compound  system  theory  remark  result
gaseous SiHClI2  name: chlorodiiodosilane  ωB97X-D3(BJ)  -  energy of zero-point vibrations 0.348 eV; ω_min (harmonic) 84 cm-1; highest harmonic vibrational frequency 2313 cm-1
gaseous InH2(NHtBu)  name: (tert-butylamido)dihydridoindium  ωB97X-D3(BJ)  -  energy of zero-point vibrations 4.104 eV
gaseous In(EtCp)Me  name: (ethylcyclopentadienyl)(methyl)indium  ωB97X-D3(BJ)  -  energy of zero-point vibrations 4.754 eV
gaseous NiFCl⁺  quartet, cation of: chlorofluoronickel  ωB97X-D3(BJ)  a ground state's spin is unsure  energy of zero-point vibrations 0.075 eV
gaseous TiCl3(acac)⁺  doublet, cation of: (acetylacetonato)trichlorotitanium  ωB97X-D3(BJ)  -  energy of zero-point vibrations 3.164 eV
gaseous SnH2I⁻  singlet, anion of: dihydridoiodotin  ωB97X-D3(BJ)  -  energy of zero-point vibrations 0.326 eV
gaseous SnCl(OH)3⁻  doublet, anion of: chlorotrihydroxotin  ωB97X-D3(BJ)  -  energy of zero-point vibrations 1.102 eV; ω_min (harmonic) 84 cm-1; highest harmonic vibrational frequency 3879 cm-1
gaseous Si(NHMe)⁻  triplet, anion of: (methylamido)silicon  ωB97X-D3(BJ)  a ground state's spin is unsure; the ion is at best metastable  energy of zero-point vibrations 1.438 eV; ω_min (harmonic) 146 cm-1; highest harmonic vibrational frequency 3572 cm-1
gaseous IrCl3⁺  doublet, cation of: iridium trichloride  ωB97X-D3(BJ)  a ground state's spin is unsure  energy of zero-point vibrations 0.102 eV
gaseous YO⁺  singlet, cation of: yttrium monoxide  ωB97X-D3(BJ)  -  energy of zero-point vibrations 0.061 eV; vibrational wavenumber in the harmonic approximation 978 cm-1
gaseous Al(OMe)⁺  doublet, cation of: methoxoaluminium  ωB97X-D3(BJ)  -  energy of zero-point vibrations 1.154 eV; ω_min (harmonic) 119 cm-1; highest harmonic vibrational frequency 3196 cm-1
gaseous InCl3(NHMe2)  name: trichloro(dimethylamine)indium  ωB97X-D3(BJ)  -  energy of zero-point vibrations 2.719 eV
gaseous Ru(CO)2(NH3)⁻  doublet, anion of: amminedicarbonylruthenium  ωB97X-D3(BJ)  -  energy of zero-point vibrations 1.449 eV
gaseous FeMe⁻  quintet, anion of: methyliron  ωB97X-D3(BJ)  -  energy of zero-point vibrations 0.894 eV; ω_min (harmonic) 434 cm-1; highest harmonic vibrational frequency 3057 cm-1
gaseous SnF3(NH2)⁺  doublet, cation of: amidotrifluorotin  ωB97X-D3(BJ)  -  energy of zero-point vibrations 0.819 eV; ω_min (harmonic) 37 cm-1; highest harmonic vibrational frequency 3519 cm-1
gaseous SiH3OO⁺  triplet, cation of: silylperoxyl radical  ωB97X-D3(BJ)  the ion is at best metastable  energy of zero-point vibrations 0.821 eV; ω_min (harmonic) 54 cm-1; highest harmonic vibrational frequency 2389 cm-1
gaseous YCp3⁺  doublet, cation of: tris(cyclopentadienyl)yttrium  ωB97X-D3(BJ)  -  energy of zero-point vibrations 6.899 eV
gaseous AlFBr2  name: dibromofluoroaluminium  ωB97X-D3(BJ)  -  energy of zero-point vibrations 0.138 eV
gaseous Si(nBu)F2  name: butyldifluorosilicon  ωB97X-D3(BJ)  -  energy of zero-point vibrations 3.514 eV
gaseous SiMeCl3  name: trichloro(methyl)silane  ωB97X-D3(BJ)  -  energy of zero-point vibrations 1.168 eV; ω_min (harmonic) 155 cm-1; highest harmonic vibrational frequency 3164 cm-1
gaseous YS⁻  singlet, anion of: yttrium monosulfide  ωB97X-D3(BJ)  -  energy of zero-point vibrations 0.029 eV; vibrational wavenumber in the harmonic approximation 474 cm-1
gaseous SiF(OSiH3)⁺  doublet, cation of: fluoro(siloxo)silicon  ωB97X-D3(BJ)  -  energy of zero-point vibrations 0.902 eV; ω_min (harmonic) 52 cm-1; highest harmonic vibrational frequency 2353 cm-1
gaseous InMe2(acac)⁻  doublet, anion of: (acetylacetonato)dimethylindium  ωB97X-D3(BJ)  -  energy of zero-point vibrations 4.902 eV
gaseous c-Si6H12  name: cyclohexasilane  ωB97X-D3(BJ)  -  energy of zero-point vibrations 2.864 eV